DFT results

| crystal | space group | system | functional | remark | defect formation energy [eV] |
|---|---|---|---|---|---|
| Hg<sub>3</sub>Zn<sub>2</sub>SeTe<sub>4</sub> | Imm2 | neutral Hg monovacancy (V<sub>Hg</sub>) (site 2 of 3), 30-atom host supercell, chemical potentials taken from the elemental phases | r2SCAN+D3(BJ) | - | 1.67 |
| ordered CdSe<sub>0.4</sub>Te<sub>0.6</sub> | Imm2 | neutral Te monovacancy (V<sub>Te</sub>) (site 2 of 2), 30-atom host supercell, chemical potentials taken from the elemental phases | r2SCAN+SOC | doubtful: it includes the strain energy of another functional's geometry | 2.78 |
| Ga<sub>6</sub>PAs<sub>2</sub>Sb<sub>3</sub> | P3m1 | neutral Sb-on-As antisite (Sb<sub>As</sub>) (site 1 of 2), 36-atom host supercell, chemical potentials taken from the elemental phases | PET-OMat-S (machine-learned potential) | - | 0.33 |
| CdAl<sub>4</sub>P<sub>4</sub>Se | R3m | neutral P monovacancy (V<sub>P</sub>) (site 3 of 4), 40-atom host supercell, chemical potentials taken from the elemental phases | DFT (LDA) | doubtful: it includes the strain energy of another functional's geometry | 4.21 |
| Y<sub>3</sub>CuO | Cmcm | neutral Y-on-Cu antisite (Y<sub>Cu</sub>), 30-atom host supercell, chemical potentials taken from the elemental phases | r2SCAN+rVV10 | - | 2.33 |
| WMo<sub>3</sub>S<sub>4</sub>Se<sub>2</sub>Te<sub>2</sub> | P3m1 | neutral Se-on-S antisite (Se<sub>S</sub>) (site 1 of 4), 36-atom host supercell, chemical potentials taken from the elemental phases | PET-MAD-S 1.6+D3(BJ) (machine-learned potential) | - | 0.46 |
| ZrRhPdAl | I-4m2 | neutral Pd-on-Rh antisite, 32-atom cell, from the pure elements | MACE-MPA-0 (machine-learned potential) | - | 0.24 |
| antarcticite (CaH<sub>12</sub>O<sub>6</sub>Cl<sub>2</sub>) | - | neutral Cl monovacancy (V<sub>Cl</sub>), 42-atom host supercell, chemical potentials taken from the elemental phases | hybrid DFT (HSE06) | doubtful: it includes the strain energy of another functional's geometry | 4.39 |
| ordered Zr<sub>1.5</sub>Ti<sub>1.5</sub>Au | Pmm2 | neutral Au monovacancy (V<sub>Au</sub>) (site 1 of 2), 32-atom host supercell, chemical potentials taken from the elemental phases | BEEF-vdW | doubtful: it includes the strain energy of another functional's geometry | 3.91 |
| La<sub>2</sub>Rh<sub>4</sub>CuSn<sub>3</sub> | P-4m2 | neutral Sn monovacancy (V<sub>Sn</sub>) (4-fold site), 30-atom host supercell, chemical potentials taken from the elemental phases | DFT (r2SCAN) | - | 2.15 |
| CoPt<sub>4</sub>Ni<sub>3</sub>Si<sub>4</sub> | Pm | neutral interstitial H (H<sub>i</sub>), 24-atom host supercell, chemical potentials taken from the elemental phases | r2SCAN+SOC | doubtful: it includes the strain energy of another functional's geometry | 0.99 |
| IrAsTe | Pmn2<sub>1</sub> | neutral As monovacancy (V<sub>As</sub>), 24-atom host supercell, chemical potentials taken from the elemental phases | hybrid DFT (HSE06) | doubtful: it includes the strain energy of another functional's geometry | 4.00 |
| Pd<sub>14</sub>AuBi | P4/mmm | neutral Pd monovacancy (V<sub>Pd</sub>) (site 2 of 5), 32-atom host supercell, chemical potentials taken from the elemental phases | PET-OMat-S (machine-learned potential) | - | 1.27 |
| PdNi<sub>2</sub>Si<sub>2</sub> | P4/mbm | neutral Si monovacancy (V<sub>Si</sub>), 30-atom host supercell, chemical potentials taken from the elemental phases | PET-OMat-S (machine-learned potential) | - | 1.15 |
| K<sub>2</sub>YScTe<sub>4</sub> | P2/m | neutral Y monovacancy (V<sub>Y</sub>), 32-atom host supercell, chemical potentials taken from the elemental phases | TM | doubtful: it includes the strain energy of another functional's geometry | 6.62 |
| RuCoCu<sub>2</sub>Al<sub>6</sub> | P3m1 | neutral Cu monovacancy (V<sub>Cu</sub>) (next to 8 Al and 3 Co), 30-atom host supercell, chemical potentials taken from the elemental phases | OFR2 | doubtful: it includes the strain energy of another functional's geometry | 1.35 |
| Sr<sub>2</sub>ScSbO<sub>6</sub> | I4/m | neutral Sb-on-Sr antisite (Sb<sub>Sr</sub>), 30-atom host supercell, chemical potentials taken from the elemental phases | DFT-PBEsol | - | 6.53 |
| Al5Sb3Te3 | Pmm2 | neutral Al vacancy (next to 4 Sb), 44-atom cell, from the pure elements | DFT-PBEsol | doubtful | 2.19 |
| PtPd<sub>9</sub>Bi<sub>2</sub> | P4/mmm | neutral Pd monovacancy (V<sub>Pd</sub>) (site 3 of 4), 24-atom host supercell, chemical potentials taken from the elemental phases | DFT-PBEsol | - | 0.72 |
| Nb3V2C2N3 | P3m1 | neutral C vacancy (next to 3 Nb and 3 V), 40-atom cell, from the pure elements | r2SCAN+SOC | doubtful: it includes the strain energy of another functional's geometry | 1.42 |
| VMn<sub>2</sub>Al<sub>5</sub> | I4/mmm | neutral interstitial H (H<sub>i</sub>), 32-atom host supercell, chemical potentials taken from the elemental phases | DFT (r2SCAN) | doubtful | 0.60 |
| Li<sub>2</sub>CaGe | Fm-3m | neutral Ge monovacancy (V<sub>Ge</sub>), 64-atom host supercell, chemical potentials taken from the elemental phases | DFT-PBEsol | - | 4.06 |
| MgSc<sub>3</sub>Pt<sub>2</sub> | Pmc2<sub>1</sub> | neutral Mg-on-Pt antisite (Mg<sub>Pt</sub>) (next to 4 Mg and 5 Sc), 24-atom host supercell, chemical potentials taken from the elemental phases | MS-PBEl | doubtful: it includes the strain energy of another functional's geometry | 3.45 |
| PdF5 | C2/c | neutral Pd vacancy, 36-atom cell, Pd-rich | DFT (r2SCAN) | doubtful: it includes the strain energy of another functional's geometry | 6.77 |